Calculated properties

1. Cr2O6Ta in C2/m, monoclinic: r2SCAN+U+rVV10 magnetic moment 0.00 μB per atom
2. Co6PdPt in Fm-3m, cubic, double counting: fixed, kelvin: 600: PBEsol+DMFT at 600 K with a fixed double counting, paramagnetic paramagnet's gap by DMFT 0.0 eV, mass enhancement by DMFT 2.7, electronic heat capacity coefficient γ by DMFT, per formula unit 151.1 mJ/(mol K²), paramagnet's largest lasting local moment along one axis by DMFT 1.1 μB, largest instantaneous local moment along one axis by DMFT 1.73 μB
3. FO3V2 in Imma, orthorhombic: HSE06+D3 largest atomic moment 1.49 μB, magnetisation 0.56 T, lead of parallel spins over the best other order 14 meV per magnetic atom
4. FeNa4O5 in I4, tetragonal: r2SCAN+U largest atomic moment 2.43 μB, magnetisation 0.00 T, lead of parallel spins over the best other order -4 meV per magnetic atom